h-BN in P63/mmc, B on N's site next to B on N's site, at the measured lattice, charge +1, spin 1/2, about Cs symmetry, nucleus: B with 1 N at 1.33 Å and 2 B at 1.56 to 1.57 Å, 1.56 Å from the atom with the most spin by r2SCAN on HSE06 geometries → CQ(¹¹B) -4.10 MHz, spin density integrated over the atom's Voronoi cell 0.111 electrons